{"compound": "zinc-blende GaAs", "system": "sodium replacing gallium (Na_Ga), S = 1/2 center, net charge -1, symmetry ~C3v", "method": "DD-PBE0 on HSE06 geometries", "net spin on all the As atoms [electrons]": 0.86, "net spin on all the Ga atoms [electrons]": 0.08, "net spin on all the Na atoms [electrons]": 0.06}